Calculated properties

aqueous Ge(SiH3)(OH)2-SiH3 + OH⁻ reaction (Ge–Si cleavage, SiGe cluster model), 2 additional explicit water molecules, 1 M etchant, associative mechanism by LC-ωPBE-D3(BJ)/SMD//B3LYP-D4 (remark: this method missed its lab check; the change with temperature is unreliable; ωB97M-V's barriers for Ge and SiGe are far above those from measured etch rates) → per-bond log10 TST rate (rate in s⁻¹) for 1 M etchant at T = 80 °C 0.5
bare α-Al2O3 surface with (0001) orientation, reaction AlMe2* → AlMe* + Me* (further dissociation; following AlMe3 → AlMe2* + Me*; the grafted Al is bonded to three O of the surface), lateral cell area of 1.37 nm² by RPBE//r2SCAN+rVV10 (remark: not checked against measurements) → barrier height -0.05 eV, effective energy barrier (largest climb from any state to any later state on the path) 0.00 eV
wurtzite beryllium oxide, P_Be, charge state +1, free-carrier scattering neglected, defect concentration 1 × 10²⁰ cm⁻³, directionally averaged by r2SCAN + T-matrix and Boltzmann transport (remark: this method missed its lab check on dopants that give free carriers; the defect's scattering is probably a little low) → phonon thermal conductivity at room temperature with defect-induced force-constant changes but no mass difference 122 W/(m K)
Fe_2 on clean RuAl(110), lowest total energy among the structures sampled, no cluster-surface reaction by r2SCAN+rVV10 (remark: this method missed its lab check; the program warned about an electronic state; the slab's magnetism may be an artefact; its magnetic state differs between methods) → average adatom–adatom binding energy per atom of the cluster, isolated-adatom reference (positive = attractive) 0.07 eV, binding energy of one atom to the rest of the adsorbed cluster, relative to an isolated adatom (positive if bound) 0.14 eV, formation energy per atom relative to the bulk metal 0.65 eV, per-atom atomization energy of the supported cluster, to free atoms and the bare surface 4.23 eV
CH3CH(CH3)NCHCHNC(CH2)CH3* → CH3CH(CH3)NCH* + CH3C(CH2)NCH* step on the Ni/Si-terminated NiSi(010) slab (bulk axes ordered b < a < c) by rev-vdW-DF2 (remark: the saddle has no imaginary mode on a rigid slab) → TS bond distance of the cleaving C–C bond 2.62 angstrom, net Bader charge on the adsorbate in the activated complex -2.53 e, zero-point vibrational energy correction to the forward reaction barrier -0.13 eV
gas-phase ion-pair formation e⁻ + V(NtBu)Br3 → V(NtBu)Br2⁺ + Br⁻ + e⁻ by r2SCAN-D4//ωB97X-D3(BJ) (remark: not checked against measurements) → 0 K thermochemical threshold energy 7.97 eV
gaseous ZrMe3, name: trimethylzirconium by G0W0@ωB97X-D3(BJ)//ωB97X-D3(BJ) (remark: not checked against measurements) → binding energy of the occupied level numbered 1 from the HOMO, degenerate sets counted once 6.6 eV, binding energy of the occupied level numbered 2 from the HOMO, degenerate sets counted once 9.4 eV, binding energy of the occupied level numbered 3 from the HOMO, degenerate sets counted once 10.0 eV, binding energy of the occupied level numbered 4 from the HOMO, degenerate sets counted once 13.5 eV, binding energy of the occupied level numbered 5 from the HOMO, degenerate sets counted once 13.7 eV, binding energy of the occupied level numbered 6 from the HOMO, degenerate sets counted once 21.3 eV
amorphous In-Ga-Zn oxide (In:Ga:Zn = 1:3:2), O atom (bonded to 2 In and 2 Zn at 1.95 to 2.14 Å), defect-free, quenched sample 6 by LAK on r2SCAN geometries (remark: such values missed their lab check; a learned potential made the glass) → NQCC C_Q for ¹⁷O 0.85 MHz
SiMe4 adsorbed on bare rutile SnO2(110), coverage 0.78 per nm², intact by r2SCAN+rVV10 (remark: not checked against measurements; depends on the slab's thickness) → electronic adsorption energy ΔE_ads, exothermic negative -1.17 eV
NH2 adsorbed on Pt(111), with a quarter layer of O in fcc hollows (2×2), coverage 0.94 per nm², intact by RPBE (remark: not checked against measurements) → electronic adsorption energy ΔE_ads, exothermic negative -1.70 eV
F at the Σ5(001) twist GB in fcc Ir, solute in place of Ir, solute density per area 1.35 nm⁻² by r²SCAN → minimum F-Ir distance 2.03 angstrom, F solute Bader net charge -0.66 e, normal expansion relative to the clean grain boundary -0.03 angstrom
[Cu(NH2OH)2(H2O)]⁺(aq) + NH2OH(aq) ⇌ [Cu(NH2OH)3]⁺(aq) + H2O, ligand, in any protonation state: hydroxylamine by ωB97M-V/C-PCM//B3LYP-D4 with no outer waters (remark: the same calculation in ωB97M-V/SMD missed its lab check) → log10 K_assoc at T = 25 °C 0.2
HfO2(-111) (monoclinic, chlorinated surface, 9.2 Cl/nm²), ligand transfer Cl* + CF3COOH → CF3COO* + HCl, which hands CF3COO to a top Hf atom (originally bonded to 4 O and 3 Cl), A = 1.31 nm² per surface cell by RPBE//r2SCAN+rVV10 (remark: not checked against measurements; a far lower form of the product probably exists; includes the strain of a crowded layer) → energy of the adsorbed products relative to the separated reactants, before desorption 0.80 eV
aqueous oxidation of the Si-Si bond of SiF-Si across the dimer of a nine-atom cage cut from Si(100) and capped with H (a cluster model of silicon) by HO2⁻, microsolvated by 3 additional H2O, c(etchant) = 1 mol/L, oxidation in multiple steps by B3LYP-D4/C-PCM (remark: this method missed its lab check; rough, as its top isn't a saddle) → Gibbs free energy at 25 °C of the upper point relative to the lower point (points taken from the ωB97M-V barrier) 30.5 kJ mol⁻¹
the reaction Ti(CH3)Cl3* → Ti(CH2)Cl3* + H* on Al-terminated Al3Ti(110) precovered with 5.7 C2H5 per nm², 1.4 nm² cell by rev-vdW-DF2 (remark: this method missed its lab check on clean surfaces' barriers; an adsorbed state may be short-lived; the layer rearranges into a higher form than its reference, and a lower one may exist; a lower path may have been missed) → transition-state energy relative to the adsorbed reactant 2.06 eV
4H-silicon carbide, Ni_i, 4H structure, +1 charge state, spin moment 1 μB by GGA-PBEsol (remark: rough, as its electronic state depends on the k-points) → interatomic distance r(Ni–Si) to the 3rd closest Si atom 2.27 angstrom, Ni–Si distance (4th nearest Si atom) 2.29 angstrom, Ni–Si distance (5th nearest Si atom) 2.30 angstrom, Ni–Si distance (6th nearest Si atom) 2.33 angstrom